Simulation summary

compound; symmetry; system; method; result; experiment
Hf1 S2 Sn1 Te2; Imma; -; PET-MAD-S 1.6 (machine-learned potential); heat of formation -0.79 eV per atom; -
I5 In4 Tl1; R3̄m; -; HSE06; "elastic constant C33 17.90 GPa; elastic constant C44 10.43 GPa; VRH Poisson's ratio 0.314; vL (polycrystal) 2.101 km/s; transverse elastic wave velocity in the polycrystal 1.095 km/s; θD from elastic constants 103.5 K"; -
Hf1 Ir1 Sn1; F4̄3m; -; HSE06; theoretical bandgap 0.00 eV; -
Ge3 In4 Sr1; P4/mmm; -; SevenNet-0 (machine-learned potential); "elastic constant C44 1.12 GPa; VRH Poisson's ratio 0.456"; -
Si3 W2; C2/m; -; r2SCAN; avg. 1NN shell distance (Si site) 2.577 Å; -
chalcopyrite CuAlSe₂; -; -0.5% strain applied along the [001] axis; HSE06; "theoretical smallest direct gap 2.305 eV; mh* (harmonic average over directions) 0.474 m_e; strain energy per atom 0.103 meV atom⁻¹; axial stress under uniaxial loading (tensile positive) -0.279 GPa"; unstrained CuAlSe2 (chalcopyrite, I-42d): band gap 2.67 eV (298 K)
Pt2 Ti1 Y1; P4/mmm; fixed YHfPt₂ cell; PBEsol; "elastic constant C13 89.47 GPa; elastic constant C33 171.6 GPa; elastic constant C44 23.82 GPa; VRH Poisson's ratio 0.374; vL (polycrystal) 3.545 km/s; transverse elastic wave velocity in the polycrystal 1.590 km/s"; -
ordered Ca₂Mg₀.₅Cd₀.₅PAs; Cm; -; PBEsol; conduction-band effective mass 0.36 m_e; -